Calculated properties

formula; system; method; remark; result
a-InZnO (In:Zn = 5:1); "In atom (bonded to 5 O; 2.34 Å from the defect) at an O vacancy (charge 0; the missing O was bonded to 3 In; nearest metals In at 2.3 Å, In at 2.3 Å, In at 2.4 Å, In at 2.8 Å and In at 3.2 Å)"; r2SCAN; "such values missed their lab check, which had only other elements; a learned potential made the glass"; "¹¹⁵In quadrupole coupling C_Q (eQV_zz/h) 183 MHz; EFG tensor asymmetry 0.76"
a-InGaO (In:Ga = 2:1); "In atom (bonded to 6 O; 3.74 Å from the defect) at an O vacancy (charge +2; the missing O was bonded to 1 In and 2 Ga; nearest metals Ga at 2.6 Å, In at 2.7 Å, In at 2.9 Å, Ga at 2.9 Å and Ga at 3.5 Å)"; HSE06 on r²SCAN geometries; "such values missed their lab check, which had only other elements; a learned potential made the glass; includes a lasting rearrangement of the glass"; ¹¹⁵In quadrupole coupling C_Q (eQV_zz/h) 168 MHz
a-In₂O₃; "In atom (bonded to 5 O; to 6 O without the defect; 2.31 Å from the defect) at an O vacancy (charge +2; the missing O was bonded to 3 In; nearest metals In at 2.3 Å, In at 2.4 Å, In at 3.3 Å, In at 3.4 Å and In at 4.0 Å)"; HSE06 on r²SCAN geometries; "such values missed their lab check, which had only other elements; a learned potential made the glass; includes a lasting rearrangement of the glass; the sign means little, as η is near 1"; ¹¹⁵In quadrupole coupling C_Q (eQV_zz/h) 228 MHz
amorphous In-Zn oxide (In:Zn = 1:1); "In atom (bonded to 5 O; 2.58 Å from the defect) at interstitial H (charge +1; as a hydroxyl; nearest metals In at 2.6 Å, In at 2.7 Å, In at 2.7 Å, In at 2.8 Å and In at 2.9 Å)"; r2SCAN; "such values missed their lab check, which had only other elements; a learned potential made the glass"; "¹¹⁵In quadrupole coupling C_Q (eQV_zz/h) -119 MHz; EFG tensor asymmetry 0.64"
a-InGaO (In:Ga = 3:1); "In atom (bonded to 4 O; 3.94 Å from the defect) at an O vacancy with one H 3.2 Å away (charge -1; as H on metal; the missing O was bonded to 4 In; the metals nearest to the vacant site are In at 1.8 Å, In at 1.8 Å, In at 2.4 Å, In at 3.8 Å and In at 3.8 Å)"; LAK on r²SCAN geometries; "such values missed their lab check, which had only other elements; a learned potential made the glass; metals trap two of the electrons, and in HSE06 such forms are almost never as stable as charge +1"; ¹¹⁵In quadrupole coupling C_Q (eQV_zz/h) -179 MHz